1. hydrogen-covered Si0.5Ge0.5 (001) surface with 2×1 periodicity, apart from the reaction site, with in-plane lattice constrained to silicon (ε = −2.0%), reaction Ge2H6(g) → GeH3* + GeH3* (dissociative adsorption) at the two atoms of one dimer (bare Ge and bare Ge), periodic surface cell, 2.36 nm²: RPBE//r²SCAN+rVV10 (remark: not checked against measurements; one random arrangement of the alloy) adsorption energy before reaction (negative if bound) 0.29 eV, reaction energy (from the separated reactants to the product, at the best site found) -1.18 eV
2. amorphous InGaO_x (In/Ga = 1/1), O atom (bonded to 2 In and 1 Ga; 2.02 Å from the defect) at an O vacancy (charge +2; the missing O was bonded to 4 In; nearest metals In at 2.1 Å, In at 2.2 Å, In at 2.5 Å, In at 2.7 Å and Ga at 3.7 Å): r2SCAN meta-GGA (remark: not checked against measurements; a learned potential made the glass; without the cell's charged background, about 0.2 eV higher per unit of positive charge; with the core hole its sign may differ) initial-state O 1s binding-energy shift (relative to its element's mean in the defect-free film) -0.55 eV, initial-state O 1s binding-energy shift (relative to the same atom without the defect) -0.17 eV
3. bromellite (beryllium oxide), H substitutional on O, net charge +1 e: DFT (PBEsol) on-site force constant of H (softest direction) 3.6 eV/Å², on-site force constant of H (intermediate direction) 4.1 eV/Å², on-site force constant of H (stiffest direction) 4.1 eV/Å²
4. amorphous InGaZnO4 generated with a cooling rate of 270 K/ps, In atom (bonded to 6 O; 2.52 Å from the defect) at interstitial H (charge -1; as a hydroxyl; nearest metals Zn at 2.2 Å, Zn at 2.3 Å, In at 2.5 Å, In at 2.6 Å and In at 2.7 Å): LAK on r²SCAN geometries (remark: such values missed their lab check, which had only other elements; a learned potential made the glass; metals trap two of the electrons, and in HSE06 such forms are almost never as stable as charge +1; includes a lasting rearrangement of the glass; the sign means little, as η is near 1) quadrupole coupling C_Q of ¹¹⁵In -99 MHz
5. beta-silicon nitride, Fe substitutional on Si, charge -2, spin 2, about Cs symmetry, nucleus: Si with 4 N at 1.66 to 1.76 Å, 3.14 Å from the atom with the most spin, mean of 2 alike: HSE06 hybrid DFT net spin on the atom (in its Voronoi cell) 0.011 electrons, net s spin on the atom (in its PAW sphere) 0.002 electrons, net p spin on the atom (in its PAW sphere) 0.004 electrons, net d spin on the atom (in its PAW sphere) 0.004 electrons
6. β-phase Ga2O3 (C2/m) at a doping level of 1.6×10²¹ cm⁻³ (Mo substituting for 4.17% of the Ga atoms), neutral dopant in a periodic supercell, site coordinated by 6 O, undoped r2SCAN lattice parameters, without SOC: TASK on r²SCAN geometries (remark: not checked against measurements) mean energy of the minority-spin Mo d level in the conduction band (above the valence band edge) 6.47 eV, bottom of the minority-spin Mo d level in the conduction band (above the valence band edge) 6.18 eV, top of the minority-spin Mo d level in the conduction band (above the valence band edge) 6.79 eV, filling of the minority-spin Mo d level in the conduction band 0.0 %, share on Mo of the minority-spin Mo d level in the conduction band 71 %
7. Si dangling bond back-bonded to two Si and one O near the SiO2/Si(001) interface, 1.2 Å into the Si from interface 1, total charge 0, reaction: Si• + H2O → Si-OH + H: r²SCAN + harmonic transition-state theory (remark: one path at one site in one model; the released atom ends up bonded, not free; an end point may not be fully relaxed; more than one step, with one saddle converged; only H's modes are counted; no tunnelling; not checked against measurements) kinetic isotope effect on the reverse rate, hydrogen over deuterium (at 125 °C) 2.5, kinetic isotope effect on the reverse rate, hydrogen over deuterium (at 400 °C) 1.8
8. one Fe atom on free-standing monolayer 1H-WS2 with a vacancy of one W and three of its S neighbours (cut from the upper face): r²SCAN+rVV10 (remark: not checked against measurements; the atom falls into the opening, which then holds it; a hop in from further out wasn't calculated; leaving the opening costs more) barrier to pass through the sheet from where it lands (from above) 0.00 eV, barrier to pass through the sheet from where it lands (from below) 0.00 eV
9. gaseous CH2NC: ωB97M-V//ωB97X-D3(BJ) (remark: not checked against measurements) adiabatic ionization energy 9.29 eV
10. a-SiO2 slab with 4.1 surface OH per nm², reaction O-H* + Ru(C6H6)(chd) → O-Ru(C6H6)(chd·H)* (Ru(C6H6)(chd) = (benzene)(1,3-cyclohexadiene)ruthenium) at a full inhibitor layer of (dimethylamino)trimethylsilane (bound by SiMe3(NMe2) + H* → SiC3H9* + C2H7N; 2.8 per nm²), simulation cell cross-section 1.45 nm²: ωB97M-V//r²SCAN+rVV10 (remark: not checked against measurements; a spectator ligand has slipped on or left its metal; one patch of a glass that a learned potential made; the slab has a lower form) transition-state energy (relative to the separated reactants) 2.90 eV, activation barrier (from the adsorbed state) 3.67 eV, shift of the transition-state energy by the inhibitor (inhibited less uninhibited surface, each at its best site) 3.22 eV, reaction energy (from the separated reactants to the adsorbed products) 2.14 eV
11. hydroxylated monoclinic HfO2(-111), with 2.3 terminal OH and 2.3 bridging OH per nm², C atom (bonded to H and 2 C; one of 5 alike) of intact adsorbed aniline, coverage 0.76 per nm²: PBEsol ΔSCF on r²SCAN+rVV10 geometries (remark: not checked against measurements) core-level C 1s binding-energy shift (relative to C bonded to H and 2 C in gaseous aniline, 1.39 and 1.40 Å from its heavy neighbours) -0.09 eV
12. Ni(CH2CHCH2)* on NiSi(010) (Ni/Si termination, cell with b < a < c): RPBE//rev-vdW-DF2 (remark: the same calculation in rev-vdW-DF2 missed its lab check) formation energy (against Ni(s), CH4(g) and H2(g)) 2.19 eV
13. gas-phase dissociative ionization e⁻ + NMe3 → NMe2 + CH3⁺ + 2 e⁻, parent molecule: trimethylamine: r²SCAN-D4//ωB97X-D3(BJ) thermochemical threshold energy at 0 K 13.05 eV
14. CH2CH2CH2CH2CH2 ring adsorbed on Al/Rh-terminated RhAl(110): detailed balance with unit sticking on rev-vdW-DF2 (remark: this method missed its lab check on binding energies) log10 of the desorption rate constant in s⁻¹ (200 °C) 10.2, log10 of the desorption rate constant in s⁻¹ (300 °C) 11.2, log10 of the desorption rate constant in s⁻¹ (400 °C) 11.9
15. interstitial H in amorphous Ga2O3, charge -1, as a hydroxyl whose O is bonded to Ga at 1.87 Å, Ga at 1.96 Å, with the next O 1.86 Å from H: r2SCAN meta-GGA (remark: a learned potential made the glass; this method's wavenumbers just missed their lab check) harmonic O-H stretch wavenumber 3304 cm-1, O-H bond length 0.986 Å, Bader charge of H 0.64 e
16. perovskite SrTiO3 with 5 Hf for Ti in 8 formula units, one quasi-random cell, stress-free, space group P1: r²SCAN+rVV10 (remark: not checked against measurements) theoretical band gap 3.08 eV
17. aqueous complex formation ([Zn(H2O)6]^2+ + C3H10N2 = [Zn(C3H10N2)(H2O)4]^2+ + 2 H2O), ligand, in any protonation state: 1,3-diaminopropane: LC-ωPBE-D3(BJ)/SMD//B3LYP-D4 with no outer waters (remark: the same calculation in ωB97M-V/SMD missed its lab check; the method's mean absolute error on like measurements is 8.8 log units) log10 of the binding constant at 25 °C 13.2
18. CoSi2 in Fm-3m, free-standing 0.75 nm thick (110) film, 4 atomic layers, 300 K, current along [001]: RPBE on rescaled r²SCAN geometries (remark: not checked against measurements) ballistic conductance per width (Fermi level shifted by -0.2 eV) 6.40 G₀/nm, ballistic conductance per width (Fermi level shifted by -0.1 eV) 6.22 G₀/nm, ballistic conductance per width (Fermi level shifted by +0.1 eV) 6.90 G₀/nm, ballistic conductance per width (Fermi level shifted by +0.2 eV) 6.35 G₀/nm
19. Ca_i in amorphous SiO2, charge state q = 0, lowest-energy site per supercell, averaged over supercells: r2SCAN meta-GGA (remark: not checked against measurements; a learned potential made the glass) solution energy (against bulk Ca) -0.60 eV, solution energy (against a free Ca atom) -2.70 eV
20. BaAl2 in Fd-3m, No. 227, r2SCAN-relaxed structure: r2SCAN meta-GGA product ρλ of resistivity and mean free path (constant mean free path) 14.9 ×10⁻¹⁶ Ω m²
21. SiH3Cl on a Si(100)-(2×1) slab whose dimer atoms each carry one H, not dissociated, surface concentration 0.85E14 cm-2: r²SCAN+rVV10 shortest nonbonded distance from adsorbate Si to surface H 2.73 Å, largest change in Si-H bond length on adsorption 0.005 Å, largest change in Si-Cl bond length on adsorption 0.004 Å
22. H2 adsorbed on a (111) iridium surface already carrying 2.5 ethylcyclopentadienyl ligands per square nanometer, cell cross-section 1.61 nm^2: RPBE//rev-vdW-DF2 (remark: the same calculation in rev-vdW-DF2 missed its lab check on clean surfaces; it may split as it lands; the clean surface's cell may differ in width) change in adsorption energy from the clean surface (positive if weaker) 0.07 eV
23. Ti-doped polar orthorhombic ZrO2 (Pca2₁) with Ti on 6.25% of cation sites, polar-phase (001) in-plane lattice, ε_∥ = -2%, this phase in its lowest-energy epitaxial orientation, single quasirandom Zr30Ti2O64 supercell: r²SCAN+rVV10 mean Bader charge of Ti 2.35 e, mean Bader charge of Zr 2.69 e, mean Bader charge of O -1.33 e
24. Ru(0001) with a quarter monolayer of atomic oxygen adsorbed at hcp hollows in a (2×2) arrangement, C atom (bonded to H, 2 C and Ru; one of 5 alike) of intact adsorbed RuCpEt(CO)2, θ = 0.99 nm⁻²: RPBE ΔSCF on r²SCAN+rVV10 geometries (remark: its lab check passed, but had no case like this; at best metastable, as a reacted form is lower) core-level C 1s binding energy (from the Fermi level, calibrated to one measured line) 284.74 eV